Computed values

[DFT-r2SCAN] GeSb2Se2Te2 (R-3m, no. 166), -2% (10-10) biaxial strain: density of states within about 0.2 eV of the Fermi level = 0.167 states/eV per atom, energy relative to the unstrained cell = 6.055 meV/atom, mean in-plane stress, positive in tension = -1.586 GPa
[DFT-HSE06] Pt2Mo-type MoNi2, -3% (001) biaxial strain: density of states within about 0.2 eV of the Fermi level = 0.416 states/eV per atom, mean Fermi velocity = 5.991 10⁵ m/s, energy relative to the unstrained cell = 34.56 meV/atom, mean in-plane stress, positive in tension = -15.84 GPa